Rb3VF6 (P-1) by r2SCAN+U -> NN V–F separation 1.94 Å, NN Rb–F separation 2.68 Å
Li4Mn3TaS8 (R-3m) by r²SCAN -> NN Ta–S separation 2.46 Å, NN Mn–S separation 2.47 Å, NN Li–S separation 2.58 Å
Li3VO4·6H2O (R3) by r²SCAN -> NN O–H separation 0.99 Å, NN V–O separation 1.71 Å, NN Li–O separation 1.98 Å
NiTe2Se2 (C2/m) by r2SCAN+rVV10 -> NN Ni–Se separation 2.39 Å, NN Te–Se separation 2.49 Å
Sc5In2Al (I4/mmm) by r²SCAN -> NN Sc–In separation 3.08 Å, NN Sc–Al separation 3.13 Å, closest Sc–Sc contact distance 3.13 Å
ZrTi3Sb2As2 (P3m1) by r²SCAN -> NN Ti–As separation 2.54 Å, NN Zr–As separation 2.67 Å, NN Ti–Sb separation 2.82 Å
LiCu3Br4 (I-42m) by r²SCAN -> NN Cu–Br separation 2.45 Å, NN Li–Br separation 2.52 Å
BaPdZn2Ga (Imm2) by r²SCAN -> NN Pd–Ga separation 2.55 Å, NN Zn–Ga separation 2.55 Å, closest Zn–Zn contact distance 2.58 Å, NN Ba–Pd separation 3.46 Å
CsAt2F (P4/mmm) by r2SCAN+rVV10 -> NN At–F separation 2.63 Å, NN Cs–F separation 3.10 Å
La2PdZn3Ga4 (P-4m2) by r²SCAN -> NN Zn–Ga separation 2.50 Å, NN Pd–Ga separation 2.54 Å, NN La–Zn separation 3.29 Å
Rb2ZnCoF6 (Fm-3m) by r2SCAN+U -> NN Zn–F separation 2.05 Å, NN Co–F separation 2.07 Å, NN Rb–F separation 2.91 Å
BaPtIrO6 (P312) by r²SCAN -> NN Ir–O separation 1.94 Å, NN Pt–O separation 2.00 Å, NN Ba–O separation 2.67 Å
Ba3Zn10In (Immm) by r²SCAN -> closest Zn–Zn contact distance 2.66 Å, NN Zn–In separation 2.92 Å, NN Ba–Zn separation 3.28 Å
KEu2Si4O10F (P21/c) by r²SCAN -> NN Si–O separation 1.58 Å, NN Eu–F separation 2.41 Å, NN K–O separation 2.69 Å
BaGdAgSe3 (Cmcm) by r2SCAN+rVV10 -> NN Ag–Se separation 2.61 Å, NN Gd–Se separation 2.91 Å, NN Ba–Se separation 3.22 Å
Mo(SO4)2 (P-1) by r2SCAN+U+rVV10 -> NN S–O separation 1.42 Å, NN Mo–O separation 2.01 Å
Zr2TiSn (P4/mmm) by r²SCAN -> NN Zr–Sn separation 3.08 Å, NN Zr–Ti separation 3.08 Å
Ba2Pd6ZnGe (C2/m) by r²SCAN -> NN Pd–Ge separation 2.46 Å, NN Pd–Zn separation 2.57 Å, NN Ba–Pd separation 3.21 Å
Sm3Co3Ga (Cmcm) by r²SCAN -> closest Co–Co contact distance 2.30 Å, NN Co–Ga separation 2.49 Å, NN Sm–Co separation 2.86 Å
MoRh2Pt2 (C2/m) by r²SCAN -> closest Rh–Rh contact distance 2.67 Å, NN Rh–Pt separation 2.70 Å, NN Mo–Rh separation 2.72 Å
CaCO3 (calcium carbonate) (P2_1) by r²SCAN -> NN C–O separation 1.28 Å, NN Ca–O separation 2.35 Å
Y2RhPt3Si4 (P-4m2) by r²SCAN -> NN Pt–Si separation 2.40 Å, NN Rh–Si separation 2.45 Å, NN Y–Si separation 3.13 Å
AcB2O4I (P-1) by r²SCAN -> NN B–O separation 1.33 Å, NN Ac–O separation 2.50 Å, NN B–I separation 3.19 Å
BaBi2Sb (C2/m) by r2SCAN+rVV10 -> closest Bi–Bi contact distance 3.16 Å, NN Bi–Sb separation 3.23 Å, NN Ba–Sb separation 3.59 Å